Crystal  Symmetry  System  Theory  Result
hexagonal HfMoN2  P63/mmc  neutral point defect Va_N, N-rich limit  r²SCAN  formation energy 2.9 eV
YbCu  Pnma  -  r2SCAN+rVV10  magnetic moment 0.0 μB per atom
triclinic Ag8Hg16In7NbSe32  P1  -  HSE  calculated band gap 0.0 eV
CuHg2BSe4  I-4  -  r2SCAN+rVV10  density 7.44 g/cm³; energy above competing phases 38 meV/atom; cohesive energy 3.04 eV/atom